DFT results

[RPBE] IrPtAl2 (P4/mmm) (remark: doubtful: it includes the strain energy of another functional's geometry): ΔH_f = -0.9 eV atom⁻¹
[DFT (LDA)] monoclinic Ge4Ni3Pd (#6): ΔH_f = -0.4 eV atom⁻¹
[DFT-PBE] trigonal Au2Ge2Te5 (#164) (remark: doubtful: it includes the strain energy of another functional's geometry): ΔH_f = -0.1 eV atom⁻¹
[PET-OMAD-S (machine-learned potential)] tetragonal HgPPt5 (#123): ΔH_f = -0.2 eV atom⁻¹
[DFT-PBEsol] trigonal Ge3S2Te (#164) (remark: doubtful: it includes the strain energy of another functional's geometry): ΔH_f = -0.2 eV atom⁻¹
[rev-vdW-DF2] trigonal C3Si2Sn (#156): ΔH_f = 0.6 eV atom⁻¹
[PBE+U] cubic Cd8Gd6Zn15 (#225): ΔH_f = -0.2 eV atom⁻¹
[DFT-r2SCAN] trigonal INbP (#156) (remark: doubtful: it includes the strain energy of another functional's geometry): ΔH_f = -0.3 eV atom⁻¹
[PET-OMAD-S (machine-learned potential)] rhombohedral S3SeSn4 (#166): ΔH_f = -0.5 eV atom⁻¹
[SevenNet-0 (machine-learned potential)] hexagonal Ge3Hf3N8 (#174): ΔH_f = -0.8 eV atom⁻¹
[DFT-PBE] SnSi4Ge5 (I-4m2): ΔH_f = 0.1 eV atom⁻¹
[DFT-r2SCAN] tetragonal CaCuSe2 (#123): ΔH_f = -1.0 eV atom⁻¹
[DFT-PBE] tetragonal Al2CoRu (#123) (remark: doubtful: it includes the strain energy of another functional's geometry): ΔH_f = -0.6 eV atom⁻¹
[PBE+D3(BJ)] AgAlS2 (R3m): ΔH_f = -0.8 eV atom⁻¹
[DFT-PBEsol] monoclinic CdSb4SnTl2 (#8): ΔH_f = 0.1 eV atom⁻¹
[DFT-PBE] NaGeI3 (P21/m): ΔH_f = -0.8 eV atom⁻¹
[PET-OMat-S (machine-learned potential)] trigonal AuGaTe2 (#164): ΔH_f = -0.1 eV atom⁻¹
[SCAN] InGa3As4 (P-4m2): ΔH_f = -0.3 eV atom⁻¹
[DFT-PBE] orthorhombic GeSb2Se2Te2 (#44) (remark: doubtful: it includes the strain energy of another functional's geometry): ΔH_f = -0.1 eV atom⁻¹
[PET-MAD-S 1.6 (machine-learned potential)] rhombohedral Ge2SiZr (#160): ΔH_f = 0.3 eV atom⁻¹
[PBE+U] rhombohedral LiMn6O8Tb (#146): ΔH_f = -2.1 eV atom⁻¹
[rev-vdW-DF2] cubic ClHg (#221): ΔH_f = -0.2 eV atom⁻¹ [measured: Hg2Cl2 (I4/mmm): formation enthalpy -265.22 kJ/mol (298 K)]
[DFT-r2SCAN] monoclinic AlBNSb (#8) (remark: doubtful: it includes the strain energy of another functional's geometry): ΔH_f = -0.2 eV atom⁻¹
[DFT-r2SCAN] monoclinic C5Mo6 (#12): ΔH_f = 0.0 eV atom⁻¹